Calculated properties

We ran PBEsol on a single Mn adatom on hydroxylated monoclinic HfO2(-111), with 2.3 terminal OH and 2.3 bridging OH per nm² (unreacted with the surface) (remark: the same calculation in r2SCAN+rVV10 missed its lab check) and found that its atomic binding energy to the surface, referenced to the atom in vacuum (positive if bound) is 1.36 eV.

We ran r²SCAN+rVV10 on an isolated Nb atom adsorbed on the clean α-Al₂O₃(0001) surface (unreacted with the surface) (remark: this method missed its lab check) and found that its atomic binding energy to the surface, referenced to the atom in vacuum (positive if bound) is 3.18 eV.

When a single Zn adatom on clean TiN(100) (unreacted with the surface) is calculated with r²SCAN+rVV10 (remark: this method missed its lab check), the atomic binding energy to the surface, referenced to the atom in vacuum (positive if bound) is 0.41 eV.

We ran PBEsol on a single Ru atom adsorbed on the H-passivated Si(100)-2×1 surface with one H per dimer atom (including reactions with the surface) (remark: the same calculation in r2SCAN+rVV10 missed its lab check; an atom lies within the surface; it reacts with the surface, and a lower structure may well be missing) and found that its atomic binding energy to the surface, referenced to the atom in vacuum (positive if bound) is 6.28 eV.

When one Pt adatom on unpassivated Ge(100) with buckled Ge–Ge dimers in a p(2×2) arrangement (including reactions with the surface) is calculated with rev-vdW-DF2 (remark: the same calculation in r2SCAN+rVV10 missed its lab check; it reacts with the surface, and a lower structure may well be missing; the program warned about an electronic state), the atomic binding energy to the surface, referenced to the atom in vacuum (positive if bound) is 5.89 eV.

When a single Fe adatom on clean RuO₂(110) (unreacted with the surface) is calculated with RPBE (remark: the same calculation in r2SCAN+rVV10 missed its lab check; the slab's magnetism may be an artefact), the atomic binding energy to the surface, referenced to the atom in vacuum (positive if bound) is 3.34 eV.

We ran HSE06+D3(BJ)//r²SCAN+rVV10 on a single Au adatom on bare rutile TiO2(110) (unreacted with the surface) (remark: the same calculation in r2SCAN+rVV10 missed its lab check; depends on the slab's thickness) and found that its atomic binding energy to the surface, referenced to the atom in vacuum (positive if bound) is 0.81 eV.

When a single Re adatom on bare GaN(10-10) (unreacted with the surface) is calculated with rev-vdW-DF2 (remark: the same calculation in r2SCAN+rVV10 missed its lab check; rests on an intact structure that is metastable against reacting with the surface), the atomic binding energy to the surface, referenced to the atom in vacuum (positive if bound) is 3.68 eV.